Simulation summary

| Formula | Space group | Functional | Result |
|---|---|---|---|
| Ta8WMo2 | C2/m | r2SCAN | mean atoms-in-molecules (AIM) basin volume for Ta 16.7 Å3; mean atoms-in-molecules (AIM) basin volume for W 20.3 Å3; mean atoms-in-molecules (AIM) basin volume for Mo 18.1 Å3 |
| Cs3CdI5 | Pnma | r²SCAN+rVV10 | mean atoms-in-molecules (AIM) basin volume for Cs 41.0 Å3; mean atoms-in-molecules (AIM) basin volume for Cd 21.6 Å3; mean atoms-in-molecules (AIM) basin volume for I 56.0 Å3 |
| CaLaCrTaO6 | Pc | r²SCAN+U | mean atoms-in-molecules (AIM) basin volume for Ca 11.9 Å3; mean atoms-in-molecules (AIM) basin volume for La 17.9 Å3; mean atoms-in-molecules (AIM) basin volume for Cr 10.1 Å3; mean atoms-in-molecules (AIM) basin volume for Ta 8.9 Å3; mean atoms-in-molecules (AIM) basin volume for O 13.3 Å3 |
| La3Au8Al3 | C2/m | r2SCAN | mean atoms-in-molecules (AIM) basin volume for La 21.1 Å3; mean atoms-in-molecules (AIM) basin volume for Au 26.2 Å3; mean atoms-in-molecules (AIM) basin volume for Al 8.1 Å3 |
| MnFeAs4 | P2/m | r2SCAN | mean atoms-in-molecules (AIM) basin volume for Mn 11.1 Å3; mean atoms-in-molecules (AIM) basin volume for Fe 10.9 Å3; mean atoms-in-molecules (AIM) basin volume for As 19.4 Å3 |
| Fr3Mn2Cl8 | C2/m | r²SCAN+U+rVV10 | mean atoms-in-molecules (AIM) basin volume for Fr 42.2 Å3; mean atoms-in-molecules (AIM) basin volume for Mn 13.0 Å3; mean atoms-in-molecules (AIM) basin volume for Cl 35.1 Å3 |
| K2Li2SrF7 | C2/m | r2SCAN | mean atoms-in-molecules (AIM) basin volume for K 18.7 Å3; mean atoms-in-molecules (AIM) basin volume for Li 2.7 Å3; mean atoms-in-molecules (AIM) basin volume for Sr 15.2 Å3; mean atoms-in-molecules (AIM) basin volume for F 14.1 Å3 |
| ordered Ba0.5Sr0.5Zn2 | Imm2 | r2SCAN | mean atoms-in-molecules (AIM) basin volume for Ba 28.0 Å3; mean atoms-in-molecules (AIM) basin volume for Sr 20.9 Å3; mean atoms-in-molecules (AIM) basin volume for Zn 24.7 Å3 |
| Fe2Ni5Ir | Pbam | r2SCAN | mean atoms-in-molecules (AIM) basin volume for Fe 9.9 Å3; mean atoms-in-molecules (AIM) basin volume for Ni 11.0 Å3; mean atoms-in-molecules (AIM) basin volume for Ir 16.8 Å3 |
| Sr3LaCu4O8 | Pmc21 | r²SCAN+U | mean atoms-in-molecules (AIM) basin volume for Sr 16.4 Å3; mean atoms-in-molecules (AIM) basin volume for La 17.9 Å3; mean atoms-in-molecules (AIM) basin volume for Cu 12.8 Å3; mean atoms-in-molecules (AIM) basin volume for O 13.0 Å3 |
| Fr2MoF5 | P4/mmm | r²SCAN+U | mean atoms-in-molecules (AIM) basin volume for Fr 39.3 Å3; mean atoms-in-molecules (AIM) basin volume for Mo 12.4 Å3; mean atoms-in-molecules (AIM) basin volume for F 16.1 Å3 |
| PdAuBi6 | R-3 | r²SCAN+rVV10 | mean atoms-in-molecules (AIM) basin volume for Pd 21.4 Å3; mean atoms-in-molecules (AIM) basin volume for Au 25.6 Å3; mean atoms-in-molecules (AIM) basin volume for Bi 29.2 Å3 |
| Ba3ZrV2O9 | C2 | r²SCAN+U | mean atoms-in-molecules (AIM) basin volume for Ba 20.8 Å3; mean atoms-in-molecules (AIM) basin volume for Zr 9.9 Å3; mean atoms-in-molecules (AIM) basin volume for V 7.1 Å3; mean atoms-in-molecules (AIM) basin volume for O 12.5 Å3 |
| La8Nb7O22 | Ccc2 | r2SCAN | mean atoms-in-molecules (AIM) basin volume for La 18.2 Å3; mean atoms-in-molecules (AIM) basin volume for Nb 11.2 Å3; mean atoms-in-molecules (AIM) basin volume for O 12.3 Å3 |
| FrNa2PS4 | I-42m | r²SCAN+rVV10 | mean atoms-in-molecules (AIM) basin volume for Fr 40.4 Å3; mean atoms-in-molecules (AIM) basin volume for Na 11.1 Å3; mean atoms-in-molecules (AIM) basin volume for P 10.4 Å3; mean atoms-in-molecules (AIM) basin volume for S 36.5 Å3 |
| PdAu2Ga6 | Immm | r2SCAN | mean atoms-in-molecules (AIM) basin volume for Pd 20.5 Å3; mean atoms-in-molecules (AIM) basin volume for Au 24.5 Å3; mean atoms-in-molecules (AIM) basin volume for Ga 16.0 Å3 |
| Heusler UAu2In | - | r2SCAN | mean atoms-in-molecules (AIM) basin volume for U 20.2 Å3; mean atoms-in-molecules (AIM) basin volume for Au 23.9 Å3; mean atoms-in-molecules (AIM) basin volume for In 19.6 Å3 |
| CoMn4O8 | R-3m | r²SCAN+U | mean atoms-in-molecules (AIM) basin volume for Co 9.0 Å3; mean atoms-in-molecules (AIM) basin volume for Mn 7.8 Å3; mean atoms-in-molecules (AIM) basin volume for O 13.7 Å3 |
| ScMg2Ag2 | Cmmm | r2SCAN | mean atoms-in-molecules (AIM) basin volume for Sc 11.8 Å3; mean atoms-in-molecules (AIM) basin volume for Mg 14.2 Å3; mean atoms-in-molecules (AIM) basin volume for Ag 31.8 Å3 |
| MgHfRhIn | P4mm | r2SCAN | mean atoms-in-molecules (AIM) basin volume for Mg 6.2 Å3; mean atoms-in-molecules (AIM) basin volume for Hf 15.0 Å3; mean atoms-in-molecules (AIM) basin volume for Rh 25.7 Å3; mean atoms-in-molecules (AIM) basin volume for In 28.6 Å3 |
| Ag5NiBr8 | Immm | r²SCAN+U+rVV10 | mean atoms-in-molecules (AIM) basin volume for Ag 19.0 Å3; mean atoms-in-molecules (AIM) basin volume for Ni 11.4 Å3; mean atoms-in-molecules (AIM) basin volume for Br 30.1 Å3 |
| PdH2S4O14 | P21/c | r²SCAN+rVV10 | mean atoms-in-molecules (AIM) basin volume for Pd 14.7 Å3; mean atoms-in-molecules (AIM) basin volume for H 1.2 Å3; mean atoms-in-molecules (AIM) basin volume for S 3.8 Å3; mean atoms-in-molecules (AIM) basin volume for O 15.6 Å3 |
| ScRh4CuGa2 | P4/mmm | r2SCAN | mean atoms-in-molecules (AIM) basin volume for Sc 9.1 Å3; mean atoms-in-molecules (AIM) basin volume for Rh 16.9 Å3; mean atoms-in-molecules (AIM) basin volume for Cu 10.7 Å3; mean atoms-in-molecules (AIM) basin volume for Ga 11.8 Å3 |
| LiV4O10 | P1 | r²SCAN+U | mean atoms-in-molecules (AIM) basin volume for Li 3.4 Å3; mean atoms-in-molecules (AIM) basin volume for V 7.5 Å3; mean atoms-in-molecules (AIM) basin volume for O 15.9 Å3 |